First-principles data

Compound; System; Functional; Remark; min E_seg vs. substitutional solute in bulk Mo (E_seg < 0: segregation favored) [eV]
Mn at the Σ5 symmetric tilt grain boundary with [001] tilt axis and (310) GB plane in bcc Mo; one solute per 0.78 nm² of boundary area; r2SCAN meta-GGA; this method missed its lab check; -0.22